First-principles data

Crystal  Case  Method  Effective coordination number of Sr  Mean bond length of Sr [Å]  Effective coordination number of O  Mean bond length of O [Å]
Sr-Ta co-doped Pbcn Hf0.5Zr0.5O2 (6.25 cat.% Sr, 12.5 cat.% Ta)  fully relaxed, single Hf13Zr13Ta4Sr2O64 SQS  r²SCAN+rVV10  6.6  2.435  2.8  2.077